Calculated properties

compound & symmetry & case & method & result \\
\hline
ordered In0.5Ga1.5NSb & R3m & - & r2SCAN & heat of formation 0.1 eV atom⁻¹ \\
WPtSrO6 & P312 & neutral F_i defect, 27-atom supercell & optB86b-vdW & total magnetic moment per cell 1 μ_B; maximum atom-resolved spin moment 0.342 μ_B \\